Calculated properties

* MgHfPd2 in Cmmm: PBEsol+DMFT largest lasting moment of a d shell in the paramagnet 0.018 μB, largest instantaneous moment of a d shell 0.708 μB, mass enhancement of the quasiparticles 1.008
* V3PdCu in I4mm, (110) surface plane, 6.4 Å thin film: PBEsol+DMFT largest lasting moment of a d shell in the paramagnet 0.705 μB, largest instantaneous moment of a d shell 2.143 μB, mass enhancement of the quasiparticles 1.508
* MnFe2Co8Ni in Cmm2, (010) surface plane, 5.2 Å thin film: PBEsol+DMFT largest lasting moment of a d shell in the paramagnet 2.854 μB, largest instantaneous moment of a d shell 3.229 μB
* NbIrIn in P-62m: PBEsol+DMFT largest lasting moment of a d shell in the paramagnet 0.020 μB, largest instantaneous moment of a d shell 1.732 μB, mass enhancement of the quasiparticles 1.072
* L12 Fe3Ge: PBEsol+DMFT largest lasting moment of a d shell in the paramagnet 1.504 μB, largest instantaneous moment of a d shell 2.177 μB
* gamma2-Mn5Al8, Sb_Al defect (next to 7 Al and 5 Mn), site fraction 1/16: PBEsol+DMFT largest lasting moment of a d shell in the paramagnet 2.056 μB, largest instantaneous moment of a d shell 2.744 μB
* FeIr3 in P4/mmm: PBEsol+DMFT largest lasting moment of a d shell in the paramagnet 0.890 μB, largest instantaneous moment of a d shell 2.060 μB
* MnCo2Sn in Fm-3m, Ga substituting for Sn, 25% Ga: PBEsol+DMFT largest lasting moment of a d shell in the paramagnet 3.564 μB, largest instantaneous moment of a d shell 3.707 μB
* CoTl2GeO6 in R3: PBEsol+DMFT largest lasting moment of a d shell in the paramagnet 2.845 μB, largest instantaneous moment of a d shell 2.875 μB
* CoNiCu2 in R-3m, (11-20) surface plane, 4.9 Å thin film: PBEsol+DMFT largest lasting moment of a d shell in the paramagnet 1.499 μB, largest instantaneous moment of a d shell 1.805 μB, mass enhancement of the quasiparticles 3.654
* BeAg2SiSe4 in I-4, Mn_Ag defect (site 1 of 2), 6.25% Mn-doped: PBEsol+DMFT largest lasting moment of a d shell in the paramagnet 3.895 μB, largest instantaneous moment of a d shell 3.936 μB
* MnAu2Ga in Fm-3m: PBEsol+DMFT largest lasting moment of a d shell in the paramagnet 3.729 μB, largest instantaneous moment of a d shell 3.832 μB
* RuNi4Pd in P4/mmm: PBEsol+DMFT largest lasting moment of a d shell in the paramagnet 0.372 μB, largest instantaneous moment of a d shell 1.603 μB, mass enhancement of the quasiparticles 2.043
* HfMoGe in Pnma, (001) surface plane, 4.1 Å thin film: PBEsol+DMFT largest lasting moment of a d shell in the paramagnet 0.178 μB, largest instantaneous moment of a d shell 1.808 μB, mass enhancement of the quasiparticles 1.084
* CrRhPt14 in P4/mmm, Zn_Pt defect (site 5 of 5), site fraction 1/28: PBEsol+DMFT largest lasting moment of a d shell in the paramagnet 3.158 μB, largest instantaneous moment of a d shell 3.490 μB
* HfIrCoIn in F-43m, (110) surface, 4.5 Å film: PBEsol+DMFT largest lasting moment of a d shell in the paramagnet 0.266 μB, largest instantaneous moment of a d shell 1.450 μB, mass enhancement of the quasiparticles 1.338
* Ti3Ru2Cu in P4/mmm: PBEsol+DMFT largest lasting moment of a d shell in the paramagnet 0.128 μB, largest instantaneous moment of a d shell 1.612 μB, mass enhancement of the quasiparticles 1.145
* MnFeB2 in Amm2, (010) surface plane, 5.8 Å thin film: PBEsol+DMFT largest lasting moment of a d shell in the paramagnet 3.377 μB, largest instantaneous moment of a d shell 3.569 μB
* CaNbIr2Al in I-4m2, (100) surface plane, 4.1 Å thin film: PBEsol+DMFT largest lasting moment of a d shell in the paramagnet 0.356 μB, largest instantaneous moment of a d shell 1.777 μB
* ZrVSi2O7 in C2: PBEsol+DMFT largest lasting moment of a d shell in the paramagnet 2.943 μB, largest instantaneous moment of a d shell 3.009 μB
* CaCuW2O8 in P-1: PBEsol+DMFT largest lasting moment of a d shell in the paramagnet 0.890 μB, largest instantaneous moment of a d shell 0.960 μB
* CaCo5 in P6/mmm, La_Ca defect, site fraction 1/6: PBEsol+DMFT largest lasting moment of a d shell in the paramagnet 1.080 μB, largest instantaneous moment of a d shell 1.658 μB
* TaFe2Ni9 in P4/mmm, neutral Va_Ni defect (site 1 of 4), simulation box of 48 atoms: PBEsol+DMFT largest lasting moment of a d shell in the paramagnet 2.641 μB, largest instantaneous moment of a d shell 2.820 μB
* CaNi3Sb2 in C2/m, (100) surface plane, 7.1 Å thin film: PBEsol+DMFT largest lasting moment of a d shell in the paramagnet 0.180 μB, largest instantaneous moment of a d shell 0.982 μB, mass enhancement of the quasiparticles 1.569
* MoRu2, (0001) film, about 13 Å thick: PBEsol+DMFT largest lasting moment of a d shell in the paramagnet 0.123 μB, largest instantaneous moment of a d shell 1.758 μB, mass enhancement of the quasiparticles 1.173
* Ca4HfNb3N8 in R-3m, O_N defect (next to 3 Ca and 3 Nb), 6.25% O-doped: PBEsol+DMFT largest lasting moment of a d shell in the paramagnet 0.185 μB, largest instantaneous moment of a d shell 1.568 μB
* manganese disulphide in R-3m, sheet, 1-layer: PBEsol+DMFT largest lasting moment of a d shell in the paramagnet 2.794 μB, largest instantaneous moment of a d shell 3.090 μB
* Ta4Nb2Al7 in R3m: PBEsol+DMFT largest lasting moment of a d shell in the paramagnet 0.169 μB, largest instantaneous moment of a d shell 1.745 μB, mass enhancement of the quasiparticles 1.038
* ScAlTiO5 in Cmc2_1, Cl_O defect (site 1 of 5), site fraction 1/30: PBEsol+DMFT largest lasting moment of a d shell in the paramagnet 0.946 μB, largest instantaneous moment of a d shell 1.374 μB
* orthorhombic SrCuO2: PBEsol+DMFT largest lasting moment of a d shell in the paramagnet 0.794 μB, largest instantaneous moment of a d shell 0.922 μB
* Nb3Al2C in P4_132, As_Al defect, site fraction 1/8: PBEsol+DMFT largest lasting moment of a d shell in the paramagnet 0.100 μB, largest instantaneous moment of a d shell 1.701 μB
* FeRuCo4Ga8 in P4/mmm: PBEsol+DMFT largest lasting moment of a d shell in the paramagnet 0.433 μB, largest instantaneous moment of a d shell 1.771 μB, mass enhancement of the quasiparticles 1.490